Calculated properties

1. In2GaAlS6 in R3: HSE06@PBE calculated electronic band gap 1.93 eV
2. Tb2MnAl12 in P4/nbm: PBE V/N 19.1 Å^3/atom
3. AlAsIn2Sb2 in #156: PET-OMat-S (machine-learned potential) V/N 32.0 Å^3/atom
4. CuO2Pb in #129, biaxially strained by -1.6% in the (001) plane: rev-vdW-DF2 out-of-plane strain ε⊥ for the (001) orientation 1.635 %